First-principles data

Calculations on Ra₃Sr₃S₅O (Cm) with DFT (PBEsol) yield an atomic volume of 28.6 Å³/atom.
With DFT (r2SCAN), we obtain for ordered LiMg₀.₅Zn₀.₅H₃ (R3) a ρ_calc of 2.056 g cm⁻³, an average nearest-neighbor distance of 1.853 Å, a unit-cell edge length a of 4.850 Å, a unit-cell parameter c of 13.04 Å, an average distance from Mg to its 6 nearest neighbors of 1.959 Å and an average distance from Zn to its 6 nearest neighbors of 1.848 Å.
With DFT (LDA), we obtain for PdIn₂ (I4/mcm) ((100) plane strained biaxially by +1.6%) a D(E) averaged from about 0.2 eV below to about 0.2 eV above EF of 0.389 states/eV per atom.
Calculations on Hg₃Se₂Te (P3m1) with Stillinger-Weber (force field) yield an elastic tensor component C44 of 15.30 GPa, a Poisson's ratio (Voigt–Reuss–Hill average) of 0.344, a polycrystalline longitudinal sound velocity of 2.909 km/s, an isotropic aggregate VS of 1.419 km/s and a θD from the mean sound velocity of 152.8 K.
With hybrid DFT (HSE06), we obtain for BaInAl₃ (F222) a highest Gamma-point phonon wavenumber of the calculated cell of 350.3 cm-1.
With r2SCAN+SOC, we obtain for K2Tl3InCl6 (C2) (remark: doubtful) a directional harmonic mean hole mass ⟨1/mh*⟩⁻¹ of 1.046 m_e.
Calculations on I8BrCl3 (P1) with PET-OMAD-S+D3(BJ) (machine-learned potential) yield an arithmetic mean of the Voigt and Reuss shear moduli of 5.74 GPa, a VRH-averaged elastic modulus E of 14.86 GPa, a highest Gamma-point phonon wavenumber of the calculated cell of 309.8 cm-1, an I₂Br–I₂Cl mixing energy (P1 endmembers as reference) of 3.901 meV/atom and a Poisson's ratio (Voigt–Reuss–Hill average) of 0.294.
Calculations on Ba₂SnPbO₆ (R3) with DFT (r2SCAN) yield a ρ_calc of 6.876 g cm⁻³, an average nearest-neighbor distance of 2.202 Å, a unit-cell edge length a of 5.815 Å, a unit-cell parameter c of 17.24 Å, an average distance from Sn to its 6 nearest neighbors of 2.101 Å and an average distance from Pb to its 6 nearest neighbors of 2.206 Å.